r²SCAN+rVV10 gives a Ga dangling bond back-bonded to three N atoms near the interface of SiO2 on the polar faces of Al0.25Ga0.75N (0.6 Å into the Al0.25Ga0.75N from interface 1, the metal face, (0001), of Al0.25Ga0.75N against SiO2, total charge 0, reaction: among the atoms of Ga-H + HF, a step that breaks Ga-H and F-H and forms Al-F and H-H) (remark: one path at one site in one model; an end point may not be fully relaxed; the path dips below its start; not checked against measurements) an energy of the initial state relative to the neutral passivated site alone and HF in the gas of -0.85 eV.

HISS gives trivalent Si center back-bonded to two Si atoms and one O atom near the Si(001)/Al2O3 interface (0.6 Å into the Si from interface 2, the lower (001) face of Si against Al2O3, total charge 0, reaction: Si-H + HF → Si-F + H2) (remark: one path at one site in one model; not checked against measurements) an energy of the initial state relative to the neutral passivated site alone and HF in the gas of 0.14 eV, an energy of the final state relative to the neutral passivated site alone and HF in the gas of -0.95 eV and a reaction energy from separated reactants to separated products of -1.19 eV.